An isolated sheet of AgSO3F (space group C2/m) (1-layer slab) was studied in HSE06@PBE, where its calculated band gap equals 4.08 eV. Within HSE06@PBE, the (100) face of ordered Ga0.2Al0.8P (space group I-4) (4.4 Å thick film) is found to have a calculated band gap of 1.32 eV. CsCl (space group Pm-3m) was studied in GW (G₀W₀@PBE), where its calculated band gap equals 7.61 eV. Experimentally, it has a band gap of 8.3 eV (CsCl type, mostly low-temperature values). B2AlP2As (space group P3m1) was studied in DFT-HSE06, where its calculated band gap equals 1.29 eV. A sheet of SnPtS4 (space group P2/m) (1 layer) was studied in HSE06@PBE, where its calculated band gap equals 2.07 eV. Within DFT-PBEsol, the (11-20) face of CrNi3 (space group P-6m2) (6.2 Å thick film) (remark: doubtful) is found to have a calculated band gap of 0.00 eV. Within HSE06+D3(BJ), In3AlTeSe3 (space group P3m1) is found to have a calculated band gap of 0.89 eV. Within HSE06@PBE, the (110) face of Ge2N2O (space group Cmc21) (14.8 Å thick film) is found to have a calculated band gap of 3.42 eV. Rb2PtCl4 (space group P4/mmm) was studied in HSE06@PBE, where its calculated band gap equals 3.52 eV. Within DFT-PBE, the (100) face of SnSi2Ge3 (space group Pmn21) (4.1-Å-thick slab passivated with hydrogen) is found to have a calculated band gap of 1.90 eV. ordered Hf0.75Zr0.25S2 (space group P2/m) was studied in DFT-HSE06, where its calculated band gap equals 1.55 eV. ordered Al0.125In0.125Ga0.75Sb0.75As0.25 (space group Imm2) was studied in DFT-r2SCAN, where its calculated band gap equals 0.00 eV.